r2SCAN run on Ba2Lu2O5 (C2/m) finished: median energy of optical excitations = 8.936 eV